Simulation summary

| Crystal | Symmetry | Case | Theory | Remark | Result |
|---|---|---|---|---|---|
| 4H-SiC | - | substitutional boron on the silicon site, 4H polytype, hexagonal (h) Si site, charge -1, no free-carrier scattering, 1e20 defects/cm³, averaged over directions | PBEsol (partly with r2SCAN force constants) + T-matrix and Boltzmann transport | the same calculation in r2SCAN missed its lab check on dopants that give free carriers | lattice thermal conductivity at 300 K with defect scattering from the mass difference only 365 W/(m·K) |
| m-HfO₂ | - | oxygen vacancy adjacent to substitutional silicon on the hafnium site, charge 0, on the O site with 3 Hf at 2.04 to 2.14 Å | r2SCAN | such values missed their lab check | O 1s BE(defective) − BE(pristine), initial state only, single atom, higher-valued of 2 kinds of site at 2.9 Å from the defect centre 0.17 eV; initial-state O 1s core-level shift ΔE_B with respect to the perfect crystal for the atom at 3.1 Å from the defect centre 0.54 eV; initial-state O 1s core-level shift ΔE_B with respect to the perfect crystal for the atom at 3.2 Å from the defect centre 0.16 eV; initial-state O 1s core-level shift ΔE_B with respect to the perfect crystal for the atom at 3.4 Å from the defect centre 0.14 eV; initial-state O 1s core-level shift ΔE_B with respect to the perfect crystal for the atom at 3.5 Å from the defect centre -0.68 eV; initial-state O 1s core-level shift ΔE_B with respect to the perfect crystal for the atom at 4.0 Å from the defect centre 0.04 eV |
| a-InGaZnO (In:Ga:Zn = 3:2:1) | - | O atom (bonded to 3 In and 1 Zn; 3.70 Å from the defect) at interstitial H (charge -1; as H on metal; nearest metals Ga at 1.6 Å, In at 2.5 Å, In at 2.7 Å, Ga at 3.2 Å and Ga at 3.3 Å) | r2SCAN | not checked against measurements; a learned potential made the glass; usually not the lowest form at this charge; includes a lasting rearrangement of the glass; without the cell's charged background, about 0.2 eV higher per unit of positive charge; with the core hole its sign may differ | O 1s BE shift (initial state only) vs. mean O BE of the defect-free film 0.44 eV; change in the atom's initial-state O 1s binding energy on introducing the defect 0.24 eV |
| low-density non-crystalline InGaZnO₄ (mass density 5.24 g/cm³) | - | O atom (of a hydroxyl; neighbours Ga at 1.89 Å (which has 4 O), In at 2.31 Å (4 O); H at 0.975 Å; 0.97 Å from the defect) at interstitial H (charge -1; as a hydroxyl; nearest metals Ga at 2.5 Å, In at 2.8 Å, Zn at 3.1 Å, Ga at 3.2 Å and Zn at 5.4 Å) | LAK ΔSCF on r2SCAN geometries | a learned potential made the glass; it may ionize in a larger cell; metals trap two of the electrons, and in HSE06 such forms are almost never as stable as charge +1; includes a lasting rearrangement of the glass; without the cell's charged background, about 0.2 eV higher per unit of positive charge | oxygen 1s core-level binding energy minus its mean value in the film without defects 1.83 eV |
| clean Ru(0001) | - | methoxo(methyl)bis(methylcyclopentadienyl)hafnium adsorbed on a full inhibitor layer of aniline (bound by aniline → C6H6N* + ½ H2; 1.9 per nm²), 1.57 nm² cell | transition-state theory on r2SCAN+rVV10 | not checked against measurements; with estimated vibrations | activation energy for molecular desorption from the Arrhenius equation at 250 °C 1.00 eV; log10 A (s⁻¹), molecular desorption, 250 °C 18.8; log10 of the molecular desorption rate constant in s⁻¹ at 150 °C 6.8; log10 of the molecular desorption rate constant in s⁻¹ at 250 °C 9.1; log10 of the molecular desorption rate constant in s⁻¹ at 350 °C 10.7 |
| 2H-MoTe₂ | P6₃/mmc, #194 | substitutional aluminum on the molybdenum site | DD-RSH-CAM | this charge state isn't settled | nearest-neighbour Al–Te distance, charge state +1 2.65 Å; Al displacement from the ideal lattice site, charge state +1 0.95 Å; nearest-neighbour Al–Te distance, charge state 0 2.68 Å; Al displacement from the ideal lattice site, charge state 0 0.36 Å; nearest-neighbour Al–Te distance, charge state -1 2.74 Å; Al displacement from the ideal lattice site, charge state -1 0.07 Å |
| an isolated pair of neutral V and Ni atoms | - | lowest electronic state found, head-on collision, by centre-of-mass energy | scalar-relativistic LDA | not checked against measurements | closest-approach distance at 1 eV 1.445 Å; closest-approach distance at 3 eV 1.388 Å; closest-approach distance at 10 eV 1.268 Å; closest-approach distance at 30 eV 1.110 Å; closest-approach distance at 100 eV 0.901 Å; closest-approach distance at 300 eV 0.701 Å |
| Si | Fd-3m | interstitial O at the 30° Shockley partial, Burgers vector 1/6⟨112⟩, line along ⟨110⟩, glide plane (111), core structure: glide set, with its core atoms paired along the line, one defect per 15.4 Å of line | dielectric-dependent r2SCAN hybrid on r2SCAN geometries | the same calculation in r2SCAN missed its lab check; may be wrong, to judge by measurements | segregation energy to the dislocation for charge state 0, sign chosen so that positive means attraction 0.94 eV |
| native cobalt oxide, modelled as wurtzite CoO(0001) with 5.7 bridging OH/nm² | - | reaction O-H* + Ru(tmm)(CO)3 → O-Ru(CO)3(tmm·H)* (Ru(tmm)(CO)3 = tricarbonyl(trimethylenemethane)ruthenium), 1.40 nm² cell, gas at 10 Pa | transition-state theory on r2SCAN+rVV10 | this method missed its lab check on sticking probabilities; the product can fall back, so it assumes a further step that takes 1 s; the saddle may be that of another motion; with estimated vibrations | log10 of the net rate per site in s⁻¹ at 150 °C, ignoring competing reactions -7.3; log10 of the net rate per site in s⁻¹ at 250 °C, ignoring competing reactions -8.6; log10 of the net rate per site in s⁻¹ at 350 °C, ignoring competing reactions -9.4; log10 of the net rate per site in s⁻¹ at 450 °C, ignoring competing reactions -10.0 |
| α-cristobalite SiO₂(101) with a single-silanol density of 4.9 nm⁻² | - | band of the O-H stretch of weakly hydrogen-bonded OH bonded to Si (3 modes per cell) at the reacting site after the step O-H* + SiMe3Cl → O-SiMe2Cl* + CH4, 1.6 nm² cell | rev-vdW-DF2 | the product may have lower forms | bond length averaged over the stretching bonds 0.976 Å |
| O on N's site in a stack of monoclinic HfO2(001) between TiN(111) electrodes | - | 0.8 Å from the electrode's outer plane at interface 1, at a site bonded to 6 Ti, 6.3×10¹³ per cm² | r2SCAN | one site in one model; the defect moves or rebonds away from this site; not checked against measurements | ΔE_f at the gate-electrode Fermi level, O₂ and N₂ molecules as references -1.26 eV |
| layered hexagonal (held flat) Al0.75Sc0.25N with Lu on 12.5% of the cation sites | - | stress-free, one quasi-random Al30Sc12Lu6N48 cell | PBEsol | not checked against measurements | lattice constant a 3.474 Å; unit-cell edge c 4.332 Å |
| gas-phase reaction Ru(C2H5)Cp(CO) + Si(OH)(OSiH3)3 → RuH(OSi(OSiH3)3)(C2H5)Cp(CO) | - | second reactant: a molecular model of a lone silanol; surface modeled: silica | ωB97X-D3(BJ) | a species has a lower, rearranged form | Δ_rS(298 K, 1 bar) -228.1 J/(mol K); reaction zero-point energy change ΔE_ZPE 6.8 kJ/mol |
| NiSi2 | Fm-3m | P on Ni's site | RPBE | not checked against measurements | trace of the relaxation volume tensor 9.2 Å^3; dE_f/dε for biaxial strain in the (001) plane, tension positive -46 meV/%; strain coefficient of the formation energy for uniaxial stress along [100], tension positive -13 meV/% |
| a-Si₂N₂O (NH₂: 1.7 nm⁻², OH: 3.4 nm⁻², NH: 3.4 nm⁻²) | - | reaction O-H* + PH2(tBu) → O-PH(tBu)* + H2 (PH2(tBu) = (tert-butyl)phosphine), 1.18 nm² cell, gas at 10 Pa | transition-state theory on HSE06-D3(BJ)//r2SCAN+rVV10 | r2SCAN+rVV10 missed its lab check on sticking probabilities; its edge-sharing tetrahedra may be unusually reactive; one patch of a glass that a learned potential made; the slab has a lower form; with estimated vibrations | log10[k(250 °C)/s⁻¹] for the adsorbed precursor state reacting -12.8 |
| amorphous Si₃N₄ with 4.3 NH₂ and 4.3 NH per 100 Å² of surface | - | reaction Mo(CO)6 → MoC6O6(NH2)* (in which the surface's Si-N bond parts, with what it took from the surface in brackets) at a full inhibitor layer of butyltrihydroxysilane (bound by Si(nBu)(OH)3 + NH2* → SiC4H11O3* + NH3; 3.4 per nm²), less one molecule per cell,, 1.16 nm² cell, gas at 10 Pa | transition-state theory on rev-vdW-DF2//r2SCAN+rVV10 | not checked against measurements; its edge-sharing tetrahedra may be unusually reactive; one patch of a glass that a learned potential made; the reference layer relaxed to a lower form; the slab has a lower form; with estimated vibrations | log10[k(250 °C)/s⁻¹] for the adsorbed precursor state reacting -8.3 |